First-principles data

r²SCAN predicts that the (110) surface of cubic CaTiO3 in Pm-3m has an IP of 6.5 eV.
Eliashberg theory (on r2SCAN's linear response, with PBEsol's spin-orbit correction) gives In3SbTe2 in Immm a γ (r2SCAN, with SOC correction if any) of 5.75 mJ/(mol K²), a r2SCAN superconducting critical temperature from the anisotropic Eliashberg equations with any spin–orbit coupling (SOC) correction applied of 0.4 K, a dimensionless e-ph coupling constant of 0.446, a Tc (iso. Eliashberg, r2SCAN, incl. any SOC correction) of 0.4 K, a clean-limit London penetration depth (r2SCAN, with any spin-orbit correction) of 42 nm and a clean-limit coherence length (r2SCAN, with any SOC correction) of 2834 nm.
r²SCAN gives Cu2GeTeSe2 in Imm2 a magnetization M of 0.0 μ_B/atom.
r2SCAN+DMFT at 600 K with a fixed double counting gives CoOs3 in Pmmm (remark: with mostly assumed scattering) a κel (DMFT, PM phase, T = 600 K) of 48.8 W/(m K).
r²SCAN predicts that Sc2NiSi in P21/m has a magnetization M of 0.0 μ_B/atom.
anisotropic Eliashberg theory in r2SCAN predicts that HoPd5As in P4/mmm has a r2SCAN superconducting critical temperature from the anisotropic Eliashberg equations with any spin–orbit coupling (SOC) correction applied of 0.0 K.
r2SCANh gives Hf2TiO6 in Pbcn a static relative permittivity of 29.
LDA against the same mixture relaxed again predicts that CoHf2N2 in I4/mmm (compare: mixture) has a LDA decomposition energy (compound minus competing-phase mixture) of -24 meV per atom.
HSE gives Pb3GeO5 in P21 a theoretical lowest direct bandgap of 3.48 eV, a theoretical density of 7.97 g/cm³ and an energy relative to the most stable decomposition products of 4 meV per atom.
G0W0@r2SCAN (with r2SCAN's spin-orbit coupling added) gives In2AsP in P-4m2 a theoretical direct QP gap (G₀W₀+SOC) of 0.83 eV and a theoretical Eg,dir − Eg (G0W0+SOC) of 0.00 eV.
r2SCAN+rVV10 gives Mg3In2S6 in R3 an E_form of -1.2 eV per atom.
HSE predicts that CuInSnSe4 in I-4 has a theoretical lowest direct bandgap of 1.31 eV.